1. Zn2SnSiN4 in Pmn21: r2SCAN (remark: no self-trapped carrier was found) hole self-trapping energy 0.00 eV
2. SmBi3O4Cl4 in P4mm: r2SCAN hole self-trapping energy 0.236 eV, depth of the self-trapped hole's level 0.84 eV
3. B3 beryllium telluride: r2SCAN+rVV10 (remark: no self-trapped carrier was found) hole self-trapping energy 0.00 eV
4. Ag2InGaO4 in P2/m: r2SCAN (remark: no self-trapped carrier was found) hole self-trapping energy 0.00 eV
5. calcium zinc oxysulfide in P63mc: r2SCAN+rVV10 (remark: no self-trapped carrier was found) hole self-trapping energy 0.00 eV
6. MgHgSi2P4 in I-4: r2SCAN (remark: no self-trapped carrier was found) hole self-trapping energy 0.00 eV
7. Cd3SeS2 in Fdd2: r2SCAN (remark: no self-trapped carrier was found) hole self-trapping energy 0.00 eV
8. SbTe2F6 in P-1: r2SCAN+rVV10 hole self-trapping energy 0.428 eV, depth of the self-trapped hole's level 1.15 eV
9. Mg2InSbN4 in Pmn21: r2SCAN (remark: no self-trapped carrier was found) hole self-trapping energy 0.00 eV
10. Cd2GeSiAs4 in I-4: r2SCAN (remark: no self-trapped carrier was found) hole self-trapping energy 0.00 eV
11. KHf2(AsO4)3 in R-3c: r2SCAN hole self-trapping energy 0.805 eV, depth of the self-trapped hole's level 2.45 eV
12. magnesium sulfide in F-43m: r2SCAN+rVV10 hole self-trapping energy 0.195 eV, depth of the self-trapped hole's level 0.80 eV
13. MgP2 in P43212: r2SCAN (remark: no self-trapped carrier was found) hole self-trapping energy 0.00 eV
14. Mg4ZnO5 in I4/m: r2SCAN hole self-trapping energy 0.484 eV, depth of the self-trapped hole's level 1.21 eV
15. MgHgZn2Se4 in I-42m: r2SCAN (remark: no self-trapped carrier was found) hole self-trapping energy 0.00 eV
16. Zn2GaPN4 in Pmn21: r2SCAN+rVV10 (remark: no self-trapped carrier was found) hole self-trapping energy 0.00 eV
17. MgCdZn2S4 in Pc: r2SCAN+rVV10 (remark: no self-trapped carrier was found) hole self-trapping energy 0.00 eV
18. CuIn2AsTe2 in I-4m2: r2SCAN+rVV10 (remark: no self-trapped carrier was found) hole self-trapping energy 0.00 eV
19. CsSmCdTe3 in Cmcm: r2SCAN+rVV10 (remark: no self-trapped carrier was found) hole self-trapping energy 0.00 eV
20. zinc blende beryllium selenide: r2SCAN+rVV10 (remark: no self-trapped carrier was found) hole self-trapping energy 0.00 eV
21. CuZn2GaTe4 in I-42m: r2SCAN (remark: no self-trapped carrier was found) hole self-trapping energy 0.00 eV
22. TeSe3O in P1: r2SCAN+rVV10 (remark: no self-trapped carrier was found) hole self-trapping energy 0.00 eV
23. CdZn3Se4 in P-43m: r2SCAN (remark: no self-trapped carrier was found) hole self-trapping energy 0.00 eV
24. MgCdZn2Te4 in I-4: r2SCAN+rVV10 (remark: no self-trapped carrier was found) hole self-trapping energy 0.00 eV
25. SrCuSeF in P4/nmm: r2SCAN (remark: no self-trapped carrier was found) hole self-trapping energy 0.00 eV
26. Pb3O4 in Pbam: r2SCAN (remark: no self-trapped carrier was found) hole self-trapping energy 0.00 eV
27. chalcopyrite zinc silicon phosphide: r2SCAN (remark: no self-trapped carrier was found) hole self-trapping energy 0.00 eV
28. MgZn2Te3 in Cc: r2SCAN+rVV10 (remark: no self-trapped carrier was found) hole self-trapping energy 0.00 eV
29. Au7PS6 in P213: r2SCAN (remark: no self-trapped carrier was found) hole self-trapping energy 0.00 eV
30. AlSiSe3 in P-31m: r2SCAN+rVV10 (remark: no self-trapped carrier was found) hole self-trapping energy 0.00 eV
31. ScB3O6 in Ibam: r2SCAN hole self-trapping energy 0.487 eV, depth of the self-trapped hole's level 2.29 eV
32. Tl3NbSe4 in I-43m: r2SCAN (remark: no self-trapped carrier was found) hole self-trapping energy 0.00 eV